Simulation summary

According to DFT (PBE), ScAlCl6 [R-3] has a cell parameter a of 6.231 angstrom and a c of 16.65 angstrom.
According to DFT (PBEsol), the (110) surface of Heusler Ni2MnSn [Fm-3m] (4.2 Å film) has a mean NN distance of 2.476 angstrom, a height difference between the highest and lowest nuclei in the film of 2.608 angstrom and a minimum atomic pair distance r_min of 2.432 angstrom.
According to DFT-LDA, MgCdZn2O4 [Amm2] has a ΔE_f of -1.72 eV per atom.
According to r2SCAN meta-GGA, bismuth incorporated on the germanium sublattice in rhombohedral Br3CsGe [R3m] (on 1 of 7 sublattice sites) (remark: doubtful: it includes the strain energy of another functional's geometry) has a ΔE_sub of 0.97 eV.
At the r2SCAN meta-GGA level, a (010)-oriented film of PtSi2Ti (approximately 9 Å thick, indexed in the unit cell of the ordered structure) shows a DOS near E_F (about ±0.2 eV) of 0.491 states/eV per atom.
According to HSE06@PBE, a (010)-oriented surface of Cd3SeTe2 [Imm2] (thickness t = 13.5 Å) has a valence band maximum below the vacuum level of 5.76 eV.
At the BLYP level, a (100)-oriented surface of HfTi2 [C2/m] (thickness t = 4.8 Å) shows a vacuum work function of 3.20 eV.
According to DFT-LDA, a (110)-oriented surface of B2 CoFe (thickness t = 7.9 Å) has a net magnetization of 2.20 μB per atom.
At the PET-OMAD-S (machine-learned potential) level, a (11-20)-oriented surface of CGeSiSn [R3m] (thickness t = 3.7 Å) shows an E_surf of 1.01 J/m².
According to HSE06@PBE, a (110)-oriented film of MgTe (thickness ≈ 12 Å) has a valence band maximum below the vacuum level of 5.16 eV.
At the PBE+D3(BJ) level, a sheet of Ga3TeSe2 shows a CBM depth below vacuum of 3.88 eV.
At the HSEsol level, Cd3S3SeTeZn2 [P1] (remark: doubtful: it includes the strain energy of another functional's geometry) shows a ΔE_mix vs. Cm Cd3Zn2S3Se2 and Cm Cd3Zn2S3Te2 of 2.750 meV per atom.
According to DFT (PBE), bismuth incorporated on the niobium sublattice in NbS2 [P6_3/mmc] (on 1 of 8 sublattice sites) (remark: doubtful: the cells may differ in a second way, such as a distortion that only some of them made, so their differences needn't come from the stated change) has a DOS near E_F (about ±0.4 eV) of 0.541 states/eV per atom.
According to DFT-LDA, Ga3KNa [I4/mmm] has an elastic stiffness coefficient c33 of 49.66 GPa, an elastic stiffness coefficient c44 of 6.50 GPa, a Γ-point frequency of the computational cell's topmost phonon branch of 318.9 cm^-1 and a Poisson's ratio (Voigt–Reuss–Hill average) of 0.295.
At the DFT (PBEsol) level, Ge2O8SiSn [Imm2] shows a Debye temperature (elastic) of 704.1 K.
According to MACE-MPA-0 (machine-learned potential), Cd2CuMg2O6Zn [Cm] has an atomic volume of 13.6 Å3/atom.